| crystal | symmetry | case | method | remark | total-energy difference E − E(ordered Pna21) [meV atom⁻¹] |
|---|---|---|---|---|---|
| CdHgS2 | Pmc21 | - | MACE-MPA-0 (machine-learned potential) | - | 0.438 |
| silver indium telluride | P21 | - | B1WC | doubtful: it includes the strain energy of another functional's geometry | 33.58 |
| BeZnTe2 | Pm | ordered, space group Pm, 58% unlike pairs | HSEsol | doubtful: it includes the strain energy of another functional's geometry | 10.12 |
| BeSiN2 | P3m1 | - | PET-MAD-S 1.6 (machine-learned potential) | - | 166.7 |